Relaxed structures from a DFT study of the C vacancy at the Si core of the Frank partial of vacancy type in SiC (P63mc)

They can include metastable forms and reference structures, such as a clean host or a free molecule. Learned potentials proposed many of the starting structures, and made any amorphous part.

The defect in the dipole's cell (C359Si360), relaxed in r2SCAN:
719
Lattice="15.9459 -19.0004 0.0069 16.0182 19.0004 0.1043 0 0 12.3107" pbc="T T T"
Si 21.267 -10.879 0.05
C 15.936 -9.072 0.032
C 14.192 -6.489 0.048
C 21.254 -8.989 0.06
Si 19.474 -8.43 0.053
Si 24.797 -8.027 0.078
C 19.481 -6.541 0.073
C 24.796 -6.151 0.083
Si 15.978 -5.93 0.065
Si 21.236 -5.855 0.081
Si 26.509 -5.237 0.091
C 16.025 -4.059 0.096
C 21.251 -3.985 0.099
C 10.706 -3.71 0.064
Si 17.788 -3.437 0.101
Si 12.545 -3.337 0.097
Si 22.985 -3.28 0.101
C 26.466 -3.291 0.099
C 17.864 -1.563 0.128
C 23.134 -1.365 0.106
Si 16.124 -0.933 0.142
Si 21.313 -0.909 0.111
C 21.146 0.913 0.134
Si 19.458 1.558 0.143
C 8.989 2.866 0.119
C 14.289 3.413 0.149
C 19.472 3.428 0.114
Si 10.733 3.75 0.149
Si 21.23 4.002 0.091
Si 16.027 4.06 0.132
C 10.69 5.609 0.113
Si 7.12 5.75 0.069
C 16.009 5.934 0.109
Si 12.457 6.381 0.112
Si 17.77 6.574 0.098
C 7.129 7.659 0.07
C 12.467 8.26 0.096
C 17.769 8.465 0.082
Si 10.659 8.691 0.091
Si 15.991 9.082 0.087
C 10.661 10.575 0.079
C 12.688 -1.511 0.174
Si 10.978 -0.869 0.226
C 16.116 0.933 0.168
Si 14.382 1.552 0.191
C 11.041 0.919 0.284
Si 9.221 1.025 0.394
Si 6.357 0.231 1.227
C 7.997 -3.321 1.409
Si 4.459 -2.306 1.427
C 4.496 -0.357 1.355
Si 0.801 0.328 1.445
C 16.795 -16.748 1.483
C 18.624 -14.197 1.527
C 13.253 -14.018 1.513
Si 15.046 -13.475 1.523
C 15.049 -11.562 1.548
C 9.73 -11.115 1.521
Si 13.286 -10.827 1.541
C 7.945 -8.396 1.502
Si 11.512 -8.153 1.54
C 6.164 -5.678 1.48
Si 7.969 -5.228 1.464
C 2.63 -2.901 1.459
C 6.352 2.287 1.483
Si 2.673 2.881 1.479
Si 20.411 -13.515 1.552
C 20.404 -11.585 1.579
Si 18.611 -10.993 1.566
C 18.598 -9.094 1.584
C 13.265 -8.934 1.557
C 23.925 -8.739 1.612
Si 16.829 -8.455 1.578
Si 22.121 -8.295 1.603
C 16.841 -6.567 1.601
C 22.122 -6.421 1.618
C 11.517 -6.27 1.557
Si 18.606 -5.936 1.613
Si 13.336 -5.834 1.589
Si 23.872 -5.678 1.62
C 18.639 -4.063 1.636
C 13.393 -3.984 1.632
C 23.852 -3.843 1.633
Si 15.177 -3.418 1.64
Si 20.388 -3.404 1.642
Si 9.815 -3.012 1.607
Si 25.479 -2.865 1.643
C 29.113 -2.923 1.603
C 30.91 -0.299 1.573
Si 22.159 1.498 1.553
C 27.429 2.583 1.566
Si 29.23 3.058 1.587
Si 8.039 3.31 1.632
C 22.098 3.341 1.607
Si 23.896 3.731 1.553
C 8.032 5.222 1.619
C 23.94 5.598 1.594
C 18.641 5.932 1.638
Si 25.753 5.983 1.607
Si 9.778 6.103 1.645
Si 15.125 6.541 1.646
Si 20.418 6.503 1.626
C 9.798 7.988 1.631
Si 7.983 8.381 1.611
C 15.122 8.427 1.629
C 20.419 8.386 1.615
Si 23.996 8.712 1.609
Si 13.328 8.949 1.631
Si 18.657 9.076 1.619
C 13.318 10.85 1.617
C 18.643 10.975 1.607
Si 11.509 11.312 1.615
Si 22.203 11.41 1.602
Si 16.859 11.635 1.61
C 11.494 13.232 1.611
C 16.842 13.558 1.598
Si 13.218 14.098 1.605
Si 18.64 14.174 1.587
Si 14.978 16.761 1.583
C 15.271 -1.554 1.68
C 20.478 -1.541 1.665
Si 13.545 -0.915 1.71
Si 18.72 -0.937 1.67
Si 24.077 -0.95 1.74
Si 27.286 0.636 1.691
C 13.564 0.927 1.742
C 18.689 0.928 1.707
Si 16.952 1.564 1.708
C 11.678 3.324 1.699
C 16.893 3.44 1.673
Si 13.408 3.993 1.685
Si 18.639 4.057 1.658
C 13.371 5.845 1.655
C 9.948 -1.18 1.794
Si 11.825 1.509 1.798
C 8.762 -0.07 2.043
C 7.282 -0.561 2.612
Si 25.054 0.951 2.774
Si 7.18 -2.512 2.904
Si 3.572 0.307 2.929
C 14.067 -16.682 3.024
Si 15.892 -16.09 3.03
Si 8.846 -7.856 3.04
C 8.831 -5.955 3.02
Si 5.313 -4.95 3.013
C 5.346 -3.004 2.976
C 1.728 -0.322 2.974
C 3.593 2.24 3.009
Si 5.409 2.91 3.032
C 24.721 2.881 3.02
C 15.925 -14.166 3.057
Si 17.722 -13.551 3.07
Si 12.385 -13.308 3.055
C 17.722 -11.633 3.099
C 12.38 -11.393 3.075
Si 15.947 -10.965 3.092
Si 21.267 -10.881 3.126
Si 10.635 -10.581 3.063
C 15.936 -9.071 3.111
C 21.253 -8.992 3.134
C 10.598 -8.687 3.072
Si 14.177 -8.368 3.102
Si 19.472 -8.435 3.13
C 14.193 -6.49 3.126
C 19.475 -6.549 3.149
Si 15.978 -5.93 3.143
Si 10.658 -5.575 3.095
C 10.706 -3.71 3.142
Si 28.185 -2.32 3.149
Si 30.018 0.36 3.13
Si 26.563 3.302 3.113
C 5.388 4.874 3.084
C 26.596 5.221 3.148
Si 7.121 5.75 3.146
Si 23.086 6.302 3.129
C 7.13 7.659 3.147
C 23.081 8.184 3.143
Si 21.326 8.947 3.149
C 21.306 10.84 3.142
Si 19.54 11.584 3.143
C 14.148 13.5 3.144
C 19.529 13.505 3.128
Si 15.931 14.191 3.136
C 15.908 16.121 3.122
Si 17.733 16.753 3.102
Si 24.799 -8.031 3.151
C 24.8 -6.157 3.155
Si 21.228 -5.87 3.159
Si 26.519 -5.242 3.153
C 16.025 -4.06 3.174
C 21.237 -4.012 3.177
Si 17.787 -3.438 3.179
Si 12.544 -3.338 3.174
Si 22.973 -3.344 3.184
C 26.493 -3.3 3.156
C 17.865 -1.565 3.207
C 23.087 -1.491 3.228
Si 16.126 -0.936 3.22
Si 21.346 -0.927 3.213
C 28.179 -0.265 3.154
C 16.122 0.929 3.244
C 21.419 0.914 3.217
Si 19.604 1.55 3.215
C 8.988 2.866 3.196
C 14.293 3.412 3.226
C 19.507 3.415 3.19
Si 10.732 3.749 3.226
Si 21.268 3.962 3.172
Si 16.031 4.059 3.209
C 10.689 5.609 3.191
C 21.286 5.828 3.156
C 16.01 5.933 3.186
Si 12.457 6.38 3.19
Si 17.771 6.571 3.175
C 12.468 8.26 3.173
C 17.768 8.463 3.16
Si 10.66 8.689 3.168
Si 15.992 9.081 3.164
C 10.663 10.572 3.154
C 15.975 10.985 3.152
Si 14.175 11.559 3.153
C 12.686 -1.512 3.251
Si 10.976 -0.869 3.304
Si 14.386 1.552 3.268
C 11.04 0.919 3.361
Si 9.22 1.025 3.472
Si 6.356 0.23 4.306
C 4.496 -0.356 4.434
Si 7.969 -5.228 4.542
C 7.997 -3.321 4.487
C 2.63 -2.901 4.538
Si 4.459 -2.306 4.506
Si 0.81 0.327 4.532
C 25.404 0.347 4.545
C 16.797 -16.749 4.564
C 18.625 -14.197 4.605
C 13.241 -14.039 4.589
Si 15.039 -13.486 4.599
Si 20.412 -13.515 4.631
C 15.045 -11.569 4.624
C 9.729 -11.116 4.599
Si 18.611 -10.994 4.645
Si 13.286 -10.827 4.617
C 13.265 -8.934 4.633
C 7.945 -8.396 4.578
Si 11.512 -8.153 4.617
C 11.516 -6.27 4.633
C 6.164 -5.678 4.558
C 6.352 2.287 4.561
Si 2.674 2.881 4.558
Si 23.904 3.711 4.608
C 23.948 5.586 4.64
C 20.405 -11.585 4.657
C 18.598 -9.096 4.663
C 23.926 -8.742 4.689
Si 16.829 -8.456 4.657
Si 22.117 -8.307 4.682
C 16.841 -6.567 4.68
C 22.114 -6.442 4.695
Si 18.606 -5.937 4.691
Si 13.336 -5.834 4.667
Si 23.865 -5.724 4.702
C 18.639 -4.064 4.714
C 13.393 -3.985 4.709
C 23.841 -3.916 4.712
Si 15.176 -3.419 4.718
Si 20.388 -3.404 4.718
Si 9.815 -3.013 4.684
Si 25.491 -2.992 4.705
C 29.122 -2.931 4.687
C 20.474 -1.539 4.746
Si 24.225 -1.136 4.688
Si 18.725 -0.939 4.746
C 30.933 -0.301 4.666
Si 27.282 0.493 4.667
C 27.392 2.504 4.658
Si 29.207 3.025 4.671
Si 8.039 3.31 4.71
C 22.108 3.33 4.718
C 16.902 3.438 4.745
Si 18.65 4.049 4.73
C 8.031 5.222 4.697
C 13.371 5.845 4.731
C 18.645 5.926 4.71
Si 25.757 5.982 4.683
Si 9.778 6.102 4.722
Si 15.124 6.54 4.722
Si 20.422 6.495 4.694
C 9.799 7.986 4.708
Si 7.984 8.379 4.689
C 15.122 8.427 4.706
C 20.42 8.38 4.687
Si 23.997 8.711 4.682
Si 13.329 8.948 4.708
Si 18.658 9.075 4.694
C 13.319 10.849 4.695
C 18.643 10.974 4.684
Si 11.51 11.309 4.691
Si 22.203 11.41 4.678
Si 16.859 11.635 4.688
C 11.494 13.229 4.686
C 16.842 13.557 4.677
Si 13.221 14.094 4.685
Si 18.64 14.174 4.665
Si 14.986 16.759 4.666
C 15.27 -1.555 4.756
Si 13.544 -0.916 4.786
C 13.562 0.926 4.814
C 18.736 0.928 4.755
Si 16.978 1.563 4.764
C 11.677 3.324 4.775
Si 13.407 3.993 4.76
C 9.947 -1.18 4.872
Si 11.824 1.508 4.873
Si 22.227 1.484 4.872
C 8.762 -0.07 5.121
C 7.282 -0.562 5.69
Si 24.518 1.241 5.922
Si 7.18 -2.513 5.982
Si 3.573 0.306 6.011
C 14.055 -16.692 6.106
Si 15.884 -16.096 6.108
C 15.92 -14.171 6.135
Si 17.718 -13.554 6.148
Si 12.387 -13.302 6.131
Si 10.637 -10.578 6.139
C 10.599 -8.685 6.149
Si 8.846 -7.856 6.117
C 8.831 -5.955 6.097
Si 5.313 -4.95 6.09
C 5.346 -3.005 6.054
C 1.731 -0.323 6.059
C 3.593 2.239 6.088
Si 5.409 2.91 6.11
C 17.72 -11.635 6.176
C 12.385 -11.388 6.153
Si 15.944 -10.969 6.169
Si 21.267 -10.883 6.206
C 15.935 -9.074 6.189
C 21.252 -8.996 6.215
Si 14.177 -8.369 6.179
Si 19.473 -8.434 6.208
Si 24.8 -8.04 6.235
C 14.192 -6.49 6.203
C 19.478 -6.547 6.228
C 24.802 -6.172 6.242
Si 15.978 -5.931 6.221
Si 21.232 -5.867 6.235
Si 10.658 -5.575 6.172
Si 26.522 -5.261 6.238
C 10.706 -3.711 6.219
Si 22.987 -3.328 6.243
C 26.496 -3.331 6.242
Si 28.172 -2.333 6.225
C 23.15 -1.434 6.24
C 28.117 -0.278 6.212
Si 29.992 0.355 6.205
C 24.719 3.065 6.157
Si 26.56 3.312 6.197
C 5.388 4.874 6.162
C 26.609 5.236 6.221
Si 7.121 5.75 6.224
C 21.281 5.838 6.232
Si 23.084 6.299 6.195
Si 17.771 6.571 6.247
C 7.13 7.658 6.225
C 23.082 8.182 6.214
C 17.769 8.463 6.235
Si 10.662 8.687 6.245
Si 21.326 8.947 6.222
Si 15.992 9.081 6.241
C 10.666 10.569 6.232
C 21.306 10.84 6.218
C 15.975 10.984 6.23
Si 14.175 11.557 6.232
Si 19.54 11.584 6.22
C 14.148 13.498 6.225
C 19.529 13.505 6.206
Si 15.93 14.19 6.216
C 15.909 16.119 6.205
Si 17.733 16.752 6.183
C 16.024 -4.06 6.252
C 21.246 -4.001 6.251
Si 17.787 -3.438 6.255
Si 12.544 -3.338 6.252
C 17.862 -1.564 6.28
C 12.685 -1.512 6.328
Si 16.125 -0.935 6.293
Si 21.354 -0.92 6.287
C 16.128 0.931 6.303
Si 19.549 1.548 6.318
Si 14.389 1.552 6.335
C 8.988 2.866 6.274
C 14.292 3.412 6.3
C 19.497 3.418 6.272
Si 10.732 3.749 6.303
Si 21.258 3.976 6.253
Si 16.031 4.058 6.281
C 10.689 5.609 6.268
C 16.01 5.932 6.26
Si 12.458 6.379 6.267
C 12.47 8.258 6.251
Si 10.976 -0.869 6.38
C 11.039 0.919 6.437
C 21.287 0.911 6.37
Si 9.22 1.025 6.549
Si 6.357 0.23 7.384
C 4.496 -0.357 7.514
C 16.79 -16.752 7.642
C 6.164 -5.678 7.635
Si 7.969 -5.228 7.619
C 7.997 -3.321 7.564
C 2.63 -2.902 7.618
Si 4.459 -2.306 7.585
Si 0.797 0.325 7.61
C 25.257 0.452 7.572
C 6.352 2.287 7.639
Si 2.67 2.879 7.635
C 18.622 -14.199 7.683
C 13.237 -14.04 7.667
Si 15.035 -13.489 7.677
Si 20.41 -13.516 7.709
C 15.044 -11.57 7.703
C 20.404 -11.586 7.736
C 9.732 -11.108 7.676
Si 18.61 -10.995 7.722
Si 13.287 -10.825 7.696
C 18.598 -9.095 7.741
C 13.265 -8.933 7.711
Si 16.829 -8.457 7.734
C 7.944 -8.396 7.654
Si 11.512 -8.152 7.694
C 11.517 -6.269 7.711
Si 13.336 -5.834 7.744
Si 24.218 -1.106 7.746
C 30.904 -0.305 7.744
Si 27.19 0.526 7.703
C 27.372 2.514 7.738
Si 29.194 3.024 7.749
Si 23.882 3.783 7.708
C 23.937 5.632 7.732
Si 18.639 14.173 7.743
Si 14.975 16.757 7.745
C 23.925 -8.744 7.77
Si 22.118 -8.304 7.759
C 16.841 -6.568 7.757
C 22.115 -6.436 7.773
Si 18.606 -5.937 7.768
Si 23.864 -5.711 7.777
C 18.639 -4.064 7.79
C 13.393 -3.984 7.786
C 23.839 -3.892 7.784
Si 15.176 -3.418 7.794
Si 20.388 -3.407 7.793
Si 9.815 -3.013 7.762
Si 25.491 -2.973 7.78
C 29.111 -2.931 7.767
C 15.269 -1.553 7.831
C 20.477 -1.547 7.815
Si 18.718 -0.938 7.819
C 18.674 0.927 7.837
Si 16.943 1.564 7.842
Si 8.039 3.31 7.788
C 16.889 3.441 7.821
C 22.09 3.357 7.801
Si 13.407 3.993 7.836
Si 18.634 4.058 7.804
C 8.032 5.222 7.775
C 13.371 5.845 7.808
C 18.64 5.933 7.786
Si 25.758 5.993 7.759
Si 9.779 6.102 7.8
Si 15.125 6.54 7.798
Si 20.415 6.509 7.768
C 9.799 7.987 7.787
Si 7.984 8.378 7.768
C 15.124 8.426 7.783
C 20.418 8.39 7.762
Si 23.996 8.712 7.757
Si 13.33 8.947 7.786
Si 18.656 9.078 7.77
C 13.319 10.847 7.774
C 18.642 10.976 7.762
Si 11.51 11.305 7.773
Si 22.202 11.41 7.755
Si 16.858 11.635 7.766
C 11.495 13.221 7.772
C 16.841 13.558 7.756
Si 13.217 14.093 7.765
C 9.948 -1.18 7.95
Si 13.543 -0.914 7.862
C 13.563 0.928 7.886
Si 11.824 1.509 7.948
C 11.677 3.324 7.852
Si 22.15 1.511 7.964
C 8.763 -0.07 8.199
C 7.284 -0.562 8.768
C 5.347 -3.005 9.132
Si 7.181 -2.513 9.059
C 1.721 -0.324 9.135
Si 3.569 0.306 9.088
Si 24.443 1.271 9.05
C 14.044 -16.691 9.182
Si 15.878 -16.097 9.184
C 15.917 -14.172 9.213
Si 17.717 -13.555 9.225
Si 12.383 -13.301 9.208
C 12.385 -11.387 9.23
Si 15.944 -10.969 9.247
Si 10.637 -10.575 9.218
C 10.599 -8.683 9.227
Si 8.845 -7.857 9.195
C 8.83 -5.956 9.175
Si 10.658 -5.575 9.25
Si 5.313 -4.95 9.168
C 3.592 2.238 9.165
Si 5.408 2.909 9.188
C 24.695 3.09 9.239
C 5.387 4.874 9.24
C 17.719 -11.635 9.254
Si 21.266 -10.882 9.283
C 15.935 -9.074 9.266
C 21.253 -8.993 9.293
Si 14.177 -8.368 9.257
Si 19.473 -8.433 9.285
Si 24.797 -8.032 9.313
C 14.193 -6.489 9.281
C 19.478 -6.545 9.305
C 24.796 -6.16 9.32
Si 15.978 -5.93 9.298
Si 21.233 -5.864 9.312
Si 26.517 -5.256 9.318
C 16.024 -4.059 9.329
C 21.246 -3.999 9.328
C 10.706 -3.71 9.297
Si 17.787 -3.438 9.332
Si 12.545 -3.337 9.329
Si 22.981 -3.31 9.318
C 26.483 -3.327 9.321
Si 28.149 -2.323 9.302
C 23.136 -1.411 9.311
C 28.031 -0.266 9.281
Si 29.951 0.359 9.277
Si 26.542 3.319 9.275
C 19.474 3.427 9.346
Si 21.227 4.007 9.322
C 26.602 5.241 9.299
C 10.69 5.609 9.346
Si 7.12 5.75 9.302
C 16.009 5.934 9.339
C 21.27 5.861 9.307
Si 23.073 6.326 9.279
Si 12.458 6.38 9.345
Si 17.769 6.575 9.326
C 7.129 7.658 9.304
C 23.078 8.199 9.296
C 12.469 8.259 9.329
C 17.769 8.466 9.313
Si 10.661 8.689 9.324
Si 21.322 8.953 9.301
Si 15.992 9.082 9.319
C 10.663 10.573 9.313
C 21.304 10.844 9.296
C 15.974 10.985 9.308
Si 14.173 11.559 9.311
Si 19.539 11.586 9.298
C 14.145 13.501 9.305
C 19.529 13.506 9.284
Si 15.928 14.191 9.295
C 15.902 16.12 9.283
Si 17.729 16.751 9.261
C 17.86 -1.565 9.355
C 12.688 -1.511 9.406
Si 16.121 -0.934 9.37
Si 21.334 -0.915 9.356
C 16.105 0.932 9.384
C 21.2 0.914 9.419
Si 14.376 1.553 9.415
Si 19.484 1.556 9.383
C 8.99 2.866 9.352
C 14.287 3.413 9.379
Si 10.733 3.749 9.381
Si 16.025 4.061 9.36
Si 10.978 -0.869 9.458
C 11.043 0.92 9.515
Si 9.222 1.025 9.627
Si 6.357 0.23 10.461
C 7.998 -3.321 10.642
C 4.496 -0.357 10.589
C 16.79 -16.751 10.716
C 13.235 -14.039 10.745
C 7.944 -8.395 10.735
C 6.164 -5.678 10.713
Si 7.969 -5.228 10.697
C 2.63 -2.902 10.693
Si 4.459 -2.307 10.661
Si 0.789 0.327 10.684
C 25.203 0.477 10.717
C 6.353 2.287 10.716
Si 2.671 2.879 10.711
C 18.623 -14.198 10.76
Si 15.035 -13.488 10.755
Si 20.41 -13.515 10.786
C 15.043 -11.569 10.781
C 20.404 -11.585 10.813
C 9.732 -11.105 10.753
Si 18.61 -10.993 10.8
Si 13.286 -10.824 10.773
C 18.599 -9.093 10.818
C 13.265 -8.932 10.789
C 23.924 -8.739 10.848
Si 16.829 -8.455 10.811
Si 22.118 -8.299 10.837
Si 11.512 -8.152 10.773
C 16.841 -6.566 10.835
C 11.517 -6.269 10.789
Si 18.606 -5.936 10.846
Si 13.336 -5.833 10.822
Si 9.816 -3.012 10.84
C 29.099 -2.916 10.846
Si 24.198 -1.093 10.839
C 30.88 -0.301 10.816
Si 27.143 0.55 10.813
C 27.365 2.519 10.811
Si 29.19 3.026 10.825
Si 23.861 3.806 10.777
C 23.929 5.647 10.813
Si 25.754 5.996 10.839
Si 7.983 8.381 10.845
C 20.418 8.392 10.844
Si 23.995 8.713 10.841
C 18.642 10.977 10.84
Si 22.202 11.411 10.835
Si 16.858 11.636 10.843
C 16.842 13.558 10.832
Si 13.213 14.101 10.844
Si 18.64 14.173 10.82
Si 14.965 16.761 10.822
C 22.115 -6.429 10.851
Si 23.859 -5.694 10.857
C 18.639 -4.064 10.869
C 13.394 -3.984 10.864
C 23.83 -3.869 10.866
Si 15.177 -3.417 10.873
Si 20.388 -3.406 10.87
Si 25.483 -2.955 10.859
C 15.272 -1.552 10.912
C 20.467 -1.55 10.885
Si 13.545 -0.914 10.942
Si 18.709 -0.935 10.895
C 18.64 0.929 10.913
Si 22.026 1.546 10.949
Si 16.922 1.565 10.922
Si 8.04 3.31 10.865
C 11.677 3.324 10.931
C 16.882 3.443 10.901
C 22.057 3.395 10.858
Si 13.407 3.994 10.917
Si 18.626 4.063 10.885
C 8.032 5.222 10.853
C 13.371 5.846 10.887
C 18.638 5.937 10.867
Si 9.778 6.103 10.878
Si 15.125 6.541 10.878
Si 20.413 6.512 10.852
C 9.798 7.988 10.864
C 15.123 8.428 10.862
Si 13.328 8.949 10.864
Si 18.656 9.079 10.85
C 13.316 10.85 10.852
Si 11.508 11.313 10.853
C 11.489 13.235 10.855
C 9.949 -1.179 11.027
C 13.564 0.929 10.971
Si 11.825 1.509 11.03
C 8.764 -0.069 11.276
C 7.284 -0.561 11.845
Si 24.116 1.375 11.983
Si 7.181 -2.512 12.137
Si 5.314 -4.95 12.246
C 5.347 -3.005 12.209
C 1.724 -0.323 12.206
Si 3.571 0.307 12.162
C 3.592 2.239 12.241
C 14.057 -16.681 12.255
Si 15.887 -16.093 12.26
C 15.921 -14.168 12.29
Si 17.719 -13.552 12.302
Si 12.384 -13.299 12.287
C 17.72 -11.634 12.331
C 12.384 -11.387 12.307
Si 15.946 -10.966 12.324
Si 10.636 -10.577 12.297
C 10.599 -8.685 12.306
Si 14.177 -8.368 12.335
Si 8.846 -7.856 12.274
C 8.831 -5.955 12.254
Si 10.659 -5.575 12.328
Si 5.409 2.91 12.264
C 24.702 3.088 12.291
Si 26.546 3.317 12.339
C 5.387 4.874 12.317
Si 17.73 16.752 12.335
Si 28.141 -2.31 12.388
C 28.007 -0.239 12.383
Si 29.956 0.373 12.363
C 26.602 5.238 12.377
C 21.272 5.856 12.394
Si 23.078 6.31 12.372
C 23.08 8.189 12.38
Si 21.324 8.949 12.384
C 21.305 10.841 12.376
C 15.974 10.985 12.385
Si 14.174 11.56 12.387
Si 19.54 11.585 12.376
C 14.147 13.502 12.379
C 19.529 13.505 12.361
Si 15.93 14.192 12.369
C 15.905 16.121 12.355
